Simulation summary

With DD-r²SCAN, we obtain for Lu on Hf's site next to Y on Hf's site in monoclinic HfO2 (P21/c) (in its lowest form at each charge) (remark: the pair may not be bound; its two charges lie on unlike sites or axes; not checked against measurements) a (0/-2) transition level above the valence band of 1.48 eV, a pressure coefficient of ε(0/-2) − EV of 7 meV/GPa and a pressure derivative of the (0/-2) level depth below the conduction-band minimum of 0 meV/GPa. With r²SCAN ΔSCF on r²SCAN+rVV10 geometries, we obtain for an N atom (bonded to 2 C and Si; one of 2 alike) of intact adsorbed SiH2(NMe2)2 on Ir(111)-(2×2)-O (θ = 1/4, fcc sites) (at a coverage of 0.98/nm²) (remark: its lab check passed, but had no case like this; at best metastable, as a reacted form is lower) a BE(N 1s) relative to the Fermi edge with single-line experimental calibration of 398.47 eV. Calculations on an α-In2Se3-type monolayer of In2S2Se (S-In-S-In-Se from the bottom) (AbCaB phase, octahedral–octahedral, middle anion central, in-plane lattice held at the polar value, zero at the polar form with the fourfold cation beneath) with LDA (remark: not checked against measurements) yield an energy measured from that of the polar configuration of 55.55 meV per 5-atom cell. With HSE06, we obtain for B on C's site next to Mg on C's site in C (Fd-3m) (charge 0, spin 1/2, about Cs symmetry, nucleus: C with 4 C at 1.50 to 1.56 Å, 1.5 Å from the atom with the most spin, mean of 2 alike) a ¹³C hyperfine A-tensor eigenvalue closest to zero of -10.3 MHz, a ¹³C hyperfine tensor eigenvalue with the second-largest absolute value of -16.6 MHz, a largest-magnitude principal value of the ¹³C hyperfine tensor of -18.0 MHz and a core-polarization contribution to the ¹³C isotropic hyperfine coupling constant of 0.05 MHz. With DD-RSH-CAM, we obtain for W substituting for Mg in ordered Mg0.75Cd0.25Te (P-43m) (alloy with an ordered atomic arrangement) a nearest-neighbor W-Te distance (charge state +2) of 2.62 Å, a W dopant offset from the lattice site at q = +2 of 0.01 Å, a nearest-neighbor W-Te distance (charge state 0) of 2.76 Å, a W dopant offset from the lattice site at q = 0 of 0.00 Å, a nearest-neighbor W-Te distance (charge state -1) of 2.80 Å and a W dopant offset from the lattice site at q = -1 of 0.01 Å. With r²SCAN on r²SCAN+rVV10 geometries, we obtain for one Ar atom in glassy Ta3N5 (at one cell's bottleneck, in a ring of 5 Ta and 5 N atoms, centred 1.58 Å from the nearest atom of the undisturbed glass, closest contact Ar to N 2.49 Å) (remark: not checked against measurements; a learned potential made the glass; bonds of the glass change; a lower path may be missing) an activation energy of permeability (peak of the lowest-barrier path across the glass, gas-phase reference) of 6.87 eV and a migration energy Em (deepest site to the peak of the lowest-barrier path across the glass) of 5.33 eV. With r²SCAN+rVV10, we obtain for MeOH adsorbed on α-cristobalite SiO2(101) with 4.9 Cl per nm² (adsorbed as the whole molecule, 0.61 per square nanometre) a Q_Bader(adsorbate), net of 0.00 e and an E_vac(after adsorption) − E_vac(before adsorption) of -0.23 eV. Calculations on a defect pair of a vacancy on the O sublattice and Ga substituting for Al in theta-Al2O3 (C2/m) (spin-1/2 complex with net charge +1 and nearly Cs symmetry, on the aluminum and oxygen sites with 4 O and 3 Al neighbors at mean distances of 1.77 and 1.83 Å respectively) with r²SCAN on HSE06 geometries (remark: this charge is never the stable one) yield a total spin-up minus spin-down population of the Al atoms of 0.16 electrons, a total spin-up minus spin-down population of the Ga atoms of 0.48 electrons and a total spin-up minus spin-down population of the O atoms of 0.36 electrons. With rev-vdW-DF2, we obtain for the band of the symmetric Si-N stretch of NH bonded to two Si (mixed with the symmetric Si-O stretch of O bonded to C and Si; one mode per cell) at the reacting site after the step N-H* + SiPh(OMe)3 → N-SiPh(OMe)2* + MeOH on NH2/NH-terminated β-Si3N4(0001) (6.0 NH2 nm⁻², 6.0 NH nm⁻²) (cell covering 1.5 square nanometres) (remark: not checked against measurements; the product may have lower forms) a per-cell infrared absorption intensity for light polarized normal to the surface of 0.2 km/mol. With PBEsol, we obtain for the band of the antisymmetric deformation of GeH3 bonded to Si (4 modes per cell) at the reacting site after the step Ge2H6(g) → GeH3* + GeH3* (at two top atoms that face each other across a trough (bare Si and bare Si)) on Si(110) surface with all other sites capped by H (cell covering 1.3 square nanometres) (remark: not checked against measurements; the product may have lower forms) a per-cell infrared absorption intensity for light polarized normal to the surface of 1.5 km/mol. Calculations on C on N's site next to C on N's site in Si2N2O (Cmc21) (charge +2, atom: Si with 1 O at 1.58 Å, 1 N at 1.65 Å and 2 C at 1.75 to 1.94 Å, 1.8 Å from the defect) with PBEsol ΔSCF on r²SCAN geometries (remark: such values missed their lab check; the frozen core may make Si's shifts 10 to 20% too large) yield a binding-energy shift of the Si 2p photoemission peak from its position in the defect-free material of 1.02 eV. Calculations on amorphous In2O3 (in cells of 150 atoms) with r²SCAN (remark: a learned potential made the glass) yield a fraction of 5-fold coordinated In atoms of 38 %, a fraction of 6-fold coordinated In atoms of 59 % and a fraction of 7-fold coordinated In atoms of 3 %.